First-principles data

Y3CoGe7 in Amm2 was studied in r²SCAN, where its unscreened plasma energy of free electrons equals 3.76 eV, its least unscreened plasma energy over polarisations equals 2.01 eV, its lowest plasmon equals 16.24 eV, its plasmonic quality −ε1/ε2 at 633 nm equals 0.06, its sunlight absorbed by an opaque piece equals 38 % and its daylight through a 10 nm film equals 18 %.
hexagonal Ta₄AlC₂S in P6̄m2 was studied in r²SCAN, where its volume equals 14.0 Å³/atom.
Within r²SCAN, tetragonal Y₂ScAuN in P4/mmm is found to have a unscreened plasma energy of free electrons of 2.69 eV, a least unscreened plasma energy over polarisations of 1.83 eV, a lowest plasmon of 12.58 eV, a sunlight absorbed by an opaque piece of 55 %, a daylight through a 10 nm film of 31 % and a width of hyperbolic range of 0.00 eV.
tetragonal ordered Hg₀.₅Cd₀.₅S in P4̄m2 was studied in r²SCAN+rVV10, where its shear modulus equals 14.4 GPa, its Young's modulus equals 40.1 GPa, its Poisson ratio equals 0.39, its density equals 6.19 g/cm³, its hydrostatic bulk modulus equals 62.4 GPa and its universal anisotropy index equals 1.5.
tetragonal Na₄MnCl₆F in I4̄m2 was studied in r²SCAN+U+rVV10, where its nearest neighbours (Na–F) equals 2.14 Å and its nearest neighbours (Mn–Cl) equals 2.29 Å.
Within r²SCAN, cubic Sr₃Pt₄Ga₄ in I4̄3m is found to have a states at the Fermi level per eV per atom of its element (Sr 4d) of 0.25, a states at the Fermi level per eV per atom of its element (Pt 5d) of 0.17, a states at the Fermi level per eV per atom of its element (Ga 4s) of 0.061 and a states at the Fermi level per eV per atom of its element (Ga 4p) of 0.34.
Within r²SCAN, rhombohedral Tl₃ZrF₇ in R3m is found to have an energy of formation of -2.92 eV/atom.
Within r²SCAN, tetragonal Hf₃RuZn₂ in P4/mmm is found to have a quadrupole coupling size (Zn) of 3.96 MHz and a highest NQR line (Zn) of 1.19 MHz.
orthorhombic Mg₇Ni₂In₂ in Immm was studied in r²SCAN, where its permittivity at 633 nm (ε1) equals -6.5 and its permittivity at 633 nm (ε2) equals 31.
monoclinic ZnNiAlO₄ in C2/c was studied in r²SCAN+U shifted to the HSE06 gap, where its refractive index at long wavelengths equals 2.24, its electronic permittivity equals 5.02, its refractive index at 589 nm equals 2.70, its birefringence at long wavelengths equals 0.200, its birefringence at 589 nm equals 0.311 and its onset of direct absorption at 1 per μm equals 2.18 eV.
orthorhombic caesium calcium iodide was studied in r²SCAN with spin–orbit coupling, where its valence spin splitting equals 0.00 meV, its valence spin splitting coefficient α equals 0.00 eV Å, its conduction spin splitting equals 0.00 meV and its conduction spin splitting coefficient α equals 0.00 eV Å.
Within r²SCAN, tetragonal Cu₁₂Al₃Si in P4/mmm is found to have a volume of 11.9 Å³/atom.
monoclinic LiCa₂BiSe₄ in P2/m was studied in r²SCAN+rVV10, where its mean Bader charge (Li) equals 0.91 e, its mean Bader charge (Ca) equals 1.49 e, its mean Bader charge (Bi) equals 1.24 e and its mean Bader charge (Se) equals -1.28 e.
Within r²SCAN+rVV10, rhombohedral Sb₄As₃ in R3̄m is found to have a nearest neighbours (Sb–As) of 2.73 Å and a nearest neighbours (Sb–Sb) of 2.86 Å.
Within r²SCAN, triclinic RbAg₂(CO₃)₂ in P1̄ is found to have a states at the Fermi level of 0.21 per eV per atom.
cubic Ra₂FePaO₆ in Fm3̄m was studied in r²SCAN+U shifted to the HSE06 gap, where its refractive index at long wavelengths equals 2.12, its electronic permittivity equals 4.51, its refractive index at 589 nm equals 2.19, its Abbe number equals 24, its onset of direct absorption at 1 per μm equals 3.70 eV and its calculated onset above band gap equals 0.19 eV.
Within r²SCAN, monoclinic Sc₅Mo in Cm is found to have a net moment of 0.00 μB/atom.
Within r²SCAN, monoclinic Ba₄CePd₃O₁₂ in C2/m is found to have a hole mass (normal to the ab plane) of 2.7 m_e, a hole mass (along a) of 4.4 m_e and a hole mass (along b) of 5.2 m_e.
Within r²SCAN, orthorhombic U₅Mo₁₀B₂₄ in Pmmn is found to have a states at the Fermi level of 0.38 per eV per atom.
Within r²SCAN, CaPtIn in P-62m is found to have a reflectance (450 nm) of 43 %, a reflectance (550 nm) of 60 %, a reflectance (633 nm) of 63 % and a reflectance (650 nm) of 65 %.
Within r²SCAN, Ti2Ni2Ga in P4/mbm is found to have a volume of 13.7 Å³/atom.
tetragonal YMg₃₀CoO₃₂ in P4/mmm was studied in r²SCAN+U, where its electrons per atom (filled shells, Y 4d) equals 1.4, its band centre from the valence band top (filled shells, Y 4d) equals -6.52 eV, its electrons per atom (filled shells, Co 3d) equals 7.9, its band centre from the valence band top (filled shells, Co 3d) equals -0.74 eV, its electrons per atom (filled shells, O 2p) equals 5.5 and its band centre from the valence band top (filled shells, O 2p) equals -5.28 eV.
C14H12Br2S3 in P21212 was studied in r²SCAN+rVV10, where its electron mass (along c) equals 3.1 m_e, its electron mass (along a) equals 6.2 m_e and its electron mass (along b) equals 13 m_e.
rhombohedral Mn₃Sn₂Se₂ in R3̄m was studied in r²SCAN, where its states at Fermi level with spin-orbit coupling equals 0.43 per eV per atom.